Computed values

formula  symmetry  system  theory  remark  result
pristine (0001) facet of β-phase Si3N4  -  surface N atom (bonded to H and 2 Si; 0.4 Å below the adsorbate-free surface's top heavy atom; one of 3 alike) beside reacted SiMe4 (split into C4H9Si (on Si) and 3 × H (on N)), areal coverage of 0.67 per square nanometer  r2SCAN on r2SCAN+rVV10 geometries  the surface is metastable, as it has a lower form; other products may be lower  ground-state Bader charge of N -1.97 e; Bader charge on N in the core-hole state, including the charge of the hole -1.55 e
reaction IrCl(CO)3* → Ir(CO)3* + Cl* on Si-terminated IrSi(011) (axes b < a < c) precovered with 7.6 I per nm²  -  slab cell with a surface area of 1.57 nm²  harmonic transition-state theory on r2SCAN+rVV10//rev-vdW-DF2  the same calculation in rev-vdW-DF2 missed its lab check on clean surfaces' barriers; the saddle has no imaginary mode on a rigid slab; the layer rearranges into a higher form than its reference, and a lower one may exist; may be too fast, as any rise to the separated fragments isn't counted  log10(k_1/s⁻¹), forward step, T = 200 °C -13.0; log10(k_1/s⁻¹), forward step, T = 300 °C -8.9; log10(k_1/s⁻¹), forward step, T = 400 °C -6.1; log₁₀ of the reaction probability per gas-surface collision at 300 °C, without blocking by the layer -20.4
CO-precovered Mo(110) (10.7 CO per nm²) with adsorbed MoO2F2  -  slab cell with a surface area of 1.12 nm²  rev-vdW-DF2  -  adsorbate net charge from Bader charge analysis -1.16 e; adsorption-induced work function change 0.12 eV; highest-frequency harmonic mode of the adsorbate 673 cm⁻¹
Cl on O's site in amorphous InGaZnO4  -  at an O site originally bonded to Ga at 1.83 Å, Zn at 1.93 Å, Zn at 1.96 Å  HISS  a learned potential made the glass; not checked against measurements; one site in one model; includes a lasting rearrangement of the glass  Fermi level, counted upwards from the conduction band minimum, at which the ion takes two electrons and parts into a neutral O vacancy and a distant ion (charge +1) 0.99 eV
amorphous phase of In-Ga-Zn-O with 1:3:2 cation stoichiometry  -  O atom (bonded to 2 Ga and 1 Zn; 3.69 Å from the defect) at an O vacancy (charge +2; the missing O was bonded to 1 In, 2 Ga and 1 Zn; nearest metals In at 2.0 Å, Ga at 2.3 Å, Zn at 2.4 Å, Ga at 2.4 Å and In at 2.7 Å)  HSE06 on r2SCAN geometries  such values missed their lab check; a learned potential made the glass; includes a lasting rearrangement of the glass  electric quadrupole coupling constant C_Q of the O-17 nucleus -4.87 MHz
α-cristobalite SiO2(101) with 4.9 single silanols per nm²  -  band of the Si-O stretch of OH bonded to Si (mixed with the bend of OH bonded to Si; the lower in wavenumber of 2 such; one mode per cell) at the reacting site after the step O-H* + MoCl5 → O-MoCl4* + HCl, 1.6 nm² cell  r2SCAN+rVV10  such values missed their lab check in r2SCAN+rVV10; the product may have lower forms  harmonic vibrational frequency 917 cm⁻¹
amorphous Si2N2O terminated with 1.7 NH2, 3.4 OH and 3.4 NH per nm²  -  O atom (in HO2; bonded to H and O; accepting an H bond from O, donating an H bond to N) of the adsorbed product of the step NH2* + H2O2 → OOH* + NH3, areal coverage of 0.85 per square nanometer  PBEsol ΔSCF on r2SCAN+rVV10 geometries  not checked against measurements; one small patch, and a learned potential made the glass; the surface is metastable, as it has a lower form; the product may have lower forms; less sure, as electrons probably drifted into a level that the hole pulls down  ΔBE(O 1s) vs. O bonded to H and O in H2O2(g) -2.39 eV
m-HfO2 (-111) slab in vacuum (P21/c, 6 cation layers)  -  adsorbate 2 H2O on each face, 2 Y on Hf site(s) and 1 O vacancy per 44 Å² surface cell, dopants in the outermost cation layer  one-shot HSE06 on r2SCAN+rVV10 orbitals and geometries  the same calculation in r2SCAN+rVV10 missed its lab check; includes a lasting rearrangement of the host  Y segregation energy relative to the slab centre (negative if favourable) -0.945 eV per Y
MgZnO2  Pmc21  interstitial Ar, an ordered alloy  DFT (r2SCAN)  the guest may have taken a host atom's site  Q_Bader(Ar), q = +2 -0.04 e
bilayer MgCl2 in antiparallel alignment as it slides from the AbC AcB to the AbC BaC configuration  -  sites labeled bottom to top, uppercase for anions and lowercase for cations  rev-vdW-DF2  not checked against measurements; this method probably binds layers somewhat too strongly  interlayer cohesive energy 12.08 meV/Å²; barrier to relative in-plane translation of the layers 9.33 meV per unit cell; sliding barrier per area ΔE/A 0.816 meV/Å²
C  Fd-3m  N on C's site next to Sn on C's site, in its lowest form at each charge  hybrid DFT (HSE06)  -  defect relaxation volume for q = 0 17.7 Å3; lower bound over defect orientations of the formation energy change per unit tensile biaxial strain in the (001) plane, defect charge 0 -992 meV/%; largest (most positive or least negative) strain derivative of the formation energy among defect orientations, (001) biaxial tension, q = 0 -754 meV/%; strain sensitivity of the defect formation energy under [110] uniaxial tensile stress, signed minimum over orientations (q = 0) -570 meV/%; strain derivative of the defect formation energy for uniaxial stress along [110] (tensile strain positive), charge state 0, maximum over defect orientations -351 meV/%
hydroxylated hexagonal La2O3(0001) (10.0 OH/nm²)  -  O atom (in C5H7O2; bonded to C, and to La of the surface) of reacted acetylacetone (enol) (split into C5H7O2 (on La) and H (on O)), areal coverage of 0.83 per square nanometer  HSE06 ΔSCF on r2SCAN+rVV10 geometries  not checked against measurements; one of several forms of this termination; the surface is metastable, as it has a lower form; other products may be lower; a little less sure, as it converged slowly  O 1s XPS chemical shift from O bound to C in gas-phase acetylacetone (Hacac) -2.14 eV
hydroxylated (0001) surface of wurtzite ZnO with 5.6 bridging OH groups per nm²  -  surface O atom (bonded to 2 H and Zn; donating an H bond to O; 0.6 Å above the adsorbate-free surface's top heavy atom) beside intact adsorbed CO, areal coverage of 0.92 per square nanometer  r2SCAN ΔSCF on r2SCAN+rVV10 geometries  the slab has an unscreened polarization field; the slab's own field lowers the top's lines by roughly 0.2 eV against the substrate's; a bond of the surface opens  E_B(O 1s) (adsorbate-free surface E_vac = 0, calibrated to one experimental line) 536.67 eV; O 1s binding energy shift relative to the substrate peak 3.40 eV; initial-state O 1s chemical shift referenced to the substrate signal 1.48 eV
gas-phase ligand-exchange reaction Sn(N(CH3)2)4 + BH3 → SnH(N(CH3)2)3 + BH2N(CH3)2  -  -  PBE0-D3(BJ)//ωB97X-D3(BJ)  not checked against measurements  enthalpy barrier at 298 K with respect to the free reactants on the singlet potential energy surface -122.9 kJ/mol
clean Si0.5Ge0.5(001)-2×1, strained to the lattice of Si (−2.0%)  -  reaction SiH3CH3(g) → SiH2CH3* + H* (dissociative adsorption; SiH2CH3 goes to the Ge atom and H to the Si atom) at the two atoms of one dimer (bare Si and bare Ge), 2.36 nm² cell  r2SCAN+rVV10  one random arrangement of the alloy  transition-state interatomic distance of the Si–Ge bond made in the reaction 2.94 Å; transition-state interatomic distance of the H–Si bond made in the reaction 1.54 Å; d(Si–H) at the TS (bond cleaved) 2.00 Å; lower bound on ν‡ (imaginary mode, absolute value) 187 cm⁻¹
m-ZrO2  -  magnesium–yttrium complex (MgZr–YZr), charge 0, spin 1/2, about C1 symmetry, nucleus: Y with 7 O at 2.17 to 2.40 Å, part of the defect, 3.23 Å from the atom with the most spin  PBEsol on HSE06 geometries  the isotropic part lacks core polarization  isotropic HFCC of ⁸⁹Y -0.99 MHz; A_dip(⁸⁹Y) (A∥ = A_iso + 2A_dip) -0.83 MHz